First-principles data

an extra Rh atom in amorphous La2O3 (charge +1, mean over cells' lowest sites) was studied in r²SCAN (remark: a learned potential made the glass), where its Bader charge of Rh equals 0.43 e and its net spin moment equals 0.0 μB.
Interstitial Rh in W2C in P-31m was studied in r²SCAN, where its Bader charge of Rh equals -0.46 e, its magnetic moment of Rh equals 0 μB, its relaxation volume equals 13.6 Å³, its shortest Rh-C distance equals 2.15 Å and its shortest Rh-W distance equals 2.49 Å.
Within r²SCAN, an Rh atom inserted into amorphous La₂Si₂O₇ (charge 0, mean over cells' lowest sites) (remark: a learned potential made the glass) is found to have a Bader charge of Rh of 0.10 e and a net spin moment of 1 μB.
Within r²SCAN, Rh migration by the interstitial mechanism in IrSi in Pnma (axes b < a < c) is found to have a Bader charge of Rh (at the transition state) of -0.68 e, a magnetic moment of Rh (at the transition state) of 0 μB, a relaxation volume (at the transition state) of 17.2 Å³, a shortest Rh-Si distance (at the transition state) of 2.24 Å and a shortest Rh-Ir distance (at the transition state) of 2.56 Å.
an Rh atom inserted into amorphous LaAlO₃ (charge 0, mean over cells) was studied in r²SCAN (remark: a learned potential made the glass), where its Bader charge of Rh (at the transition state of migration) equals 0.03 e, its net spin moment (at the transition state of migration) equals 1 μB, its distance from Rh to its nearest atom (at the transition state of migration) equals 2.12 Å and its strain energy of the glass (at the transition state of migration) equals 1.12 eV.
Within r²SCAN, an Rh atom inserted into amorphous Nb₂O₅ (charge 0, mean over cells) (remark: a learned potential made the glass) is found to have a Bader charge of Rh (at the transition state of migration) of 0.48 e, a net spin moment (at the transition state of migration) of 1 μB, a distance from Rh to its nearest atom (at the transition state of migration) of 2.08 Å and a strain energy of the glass (at the transition state of migration) of 0.90 eV.
a single Rh impurity atom in low-density glassy SiO₂ (charge 0, mean over cells) was studied in r²SCAN (remark: the glass is a bond-switching model), where its Bader charge of Rh (at the start of migration) equals -0.01 e, its net spin moment (at the start of migration) equals 1 μB, its distance from Rh to its nearest atom (at the start of migration) equals 1.95 Å and its strain energy of the glass (at the start of migration) equals 5.00 eV.
A surface Rh atom (bonded to 9 Rh, and to Ti of the adsorbate; level with the adsorbate-free surface's top heavy atom) beside intact adsorbed Ti(OMe)4 on pristine Rh(111) (coverage 1.01 per nm²) was studied in r²SCAN on r²SCAN+rVV10 geometries, where its Bader charge of Rh (ground state) equals -0.32 e and its Bader charge of Rh (with the core hole, counting its charge) equals -0.39 e.
an Rh atom inserted into amorphous MgAl₂O₄ (charge 0, mean over cells' lowest sites) was studied in r²SCAN (remark: a learned potential made the glass), where its Bader charge of Rh equals -0.23 e and its net spin moment equals 1 μB.
an Rh atom inserted into amorphous GeSe (charge -1, mean over cells' lowest sites) was studied in r²SCAN (remark: a learned potential made the glass; charge or spin leaves the guest in some cells), where its Bader charge of Rh equals -0.20 e and its net spin moment equals 1 μB.
Within r²SCAN, one extra Rh atom in dinickel silicide in Pnma (having taken the site of one Ni, which it pushed off) is found to have a Bader charge of Rh of -0.59 e, a magnetic moment of Rh of 0 μB, a relaxation volume of 21.5 Å³, a shortest Rh-Si distance of 2.37 Å and a shortest Rh-Ni distance of 2.65 Å.
an Rh atom inserted into amorphous HfAl₂O₅ (charge +2, mean over cells' lowest sites) was studied in r²SCAN (remark: a learned potential made the glass), where its Bader charge of Rh equals 0.94 e and its net spin moment equals 1 μB.